First-principles data

[HSEsol] Cs2Pd3Se5 (R-3m): formation energy = -0.81 eV per atom
[r2SCAN meta-GGA] AlHTe (R-3): density = 3.39 g/cm³, cohesive energy = 3.02 eV/atom
[HSE06 hybrid DFT] K2Ti5O8N2 (C2/m): theoretical least direct gap = 3.04 eV
[r2SCAN meta-GGA] Ba2MgPuO6 (Fm-3m): energy to give off O2 = 4.46 eV per molecule, mass that the first step gives off as O2 = 2.5 %